DFT results

r²SCAN+rVV10 predicts that PtGeSeS2 in C2/m (at 600 K) has a frequency below which heat is carried in 100 nm grains (50%) of 64 cm-1 and a frequency below which heat is carried in 100 nm grains (90%) of 132 cm-1. r²SCAN predicts that NaSm3GeS7 in P63 (at 300 K) has a frequency below which heat is carried in 100 nm grains (50%) of 45 cm-1 and a frequency below which heat is carried in 100 nm grains (90%) of 126 cm-1. r²SCAN+U predicts that Y3VO6 in R-3 (300 K) has a frequency below which heat is carried in 100 nm grains (50%) of 86 cm-1 and a frequency below which heat is carried in 100 nm grains (90%) of 211 cm-1. r²SCAN+U predicts that LaCrSbO6 in Cc (600 K) has a frequency below which heat is carried in 100 nm grains (50%) of 68 cm-1 and a frequency below which heat is carried in 100 nm grains (90%) of 282 cm-1. r²SCAN+U gives Mn2(HPO3)F2 in Pnma (at 600 K) a frequency below which heat is carried in 100 nm grains (50%) of 61 cm-1 and a frequency below which heat is carried in 100 nm grains (90%) of 218 cm-1. r²SCAN gives β-cadmium uranate (300 K) a frequency below which heat is carried in 100 nm grains (50%) of 72 cm-1 and a frequency below which heat is carried in 100 nm grains (90%) of 330 cm-1. r²SCAN predicts that Ce3CdAlS7 in P63 (300 K) has a frequency below which heat is carried in 100 nm grains (50%) of 36 cm-1 and a frequency below which heat is carried in 100 nm grains (90%) of 105 cm-1. r²SCAN gives pyrite-type CdS2 (300 K) a frequency below which heat is carried in 100 nm grains (50%) of 54 cm-1 and a frequency below which heat is carried in 100 nm grains (90%) of 144 cm-1. r²SCAN+rVV10 predicts that ordered Mg0.5Cd0.5Te in Amm2 (300 K) has a frequency below which heat is carried in 100 nm grains (50%) of 31 cm-1 and a frequency below which heat is carried in 100 nm grains (90%) of 73 cm-1. r²SCAN predicts that NaSmS2 in R-3m (600 K) has a frequency below which heat is carried in 100 nm grains (50%) of 73 cm-1 and a frequency below which heat is carried in 100 nm grains (90%) of 133 cm-1. r²SCAN predicts that SrTiTeO6 in P-31c (600 K) has a frequency below which heat is carried in 100 nm grains (50%) of 70 cm-1 and a frequency below which heat is carried in 100 nm grains (90%) of 245 cm-1. r²SCAN gives Cu3MnSe4 in I-42m (300 K) a frequency below which heat is carried in 100 nm grains (50%) of 39 cm-1 and a frequency below which heat is carried in 100 nm grains (90%) of 92 cm-1. r²SCAN gives ZnCr5Se8 in F-43m (at 300 K) a frequency below which heat is carried in 100 nm grains (50%) of 54 cm-1 and a frequency below which heat is carried in 100 nm grains (90%) of 128 cm-1. r²SCAN predicts that Gd2WO6 in P2/c (at 300 K) has a frequency below which heat is carried in 100 nm grains (50%) of 64 cm-1 and a frequency below which heat is carried in 100 nm grains (90%) of 171 cm-1. r²SCAN predicts that KMnP in P4/nmm (at 300 K) has a frequency below which heat is carried in 100 nm grains (50%) of 76 cm-1 and a frequency below which heat is carried in 100 nm grains (90%) of 138 cm-1. r²SCAN+U predicts that inverse spinel nickel gallate in Imma (600 K) has a frequency below which heat is carried in 100 nm grains (50%) of 105 cm-1 and a frequency below which heat is carried in 100 nm grains (90%) of 265 cm-1. r²SCAN predicts that lithium oxide in P42/mnm (600 K) has a frequency below which heat is carried in 100 nm grains (50%) of 211 cm-1 and a frequency below which heat is carried in 100 nm grains (90%) of 401 cm-1. r²SCAN+rVV10 predicts that ordered BaTe0.5S0.5 in P63/mmc (600 K) has a frequency below which heat is carried in 100 nm grains (50%) of 51 cm-1 and a frequency below which heat is carried in 100 nm grains (90%) of 92 cm-1. r²SCAN+U predicts that Ca4NiO6 in R-3c (300 K) has a frequency below which heat is carried in 100 nm grains (50%) of 111 cm-1 and a frequency below which heat is carried in 100 nm grains (90%) of 314 cm-1. r²SCAN+U predicts that Mn3Nb6O11 in P-3m1 (600 K) has a frequency below which heat is carried in 100 nm grains (50%) of 76 cm-1 and a frequency below which heat is carried in 100 nm grains (90%) of 239 cm-1. r²SCAN+U predicts that CoPt2O6 in P-31m (300 K) has a frequency below which heat is carried in 100 nm grains (50%) of 108 cm-1 and a frequency below which heat is carried in 100 nm grains (90%) of 216 cm-1. r²SCAN+U predicts that Mg2CoTa2O8 in C2/c (at 300 K) has a frequency below which heat is carried in 100 nm grains (50%) of 73 cm-1 and a frequency below which heat is carried in 100 nm grains (90%) of 347 cm-1. r²SCAN predicts that BaGa2B2O7 in Cmcm (at 600 K) has a frequency below which heat is carried in 100 nm grains (50%) of 58 cm-1 and a frequency below which heat is carried in 100 nm grains (90%) of 279 cm-1. r²SCAN predicts that Cu3TaSe3S in R3m (600 K) has a frequency below which heat is carried in 100 nm grains (50%) of 39 cm-1 and a frequency below which heat is carried in 100 nm grains (90%) of 70 cm-1.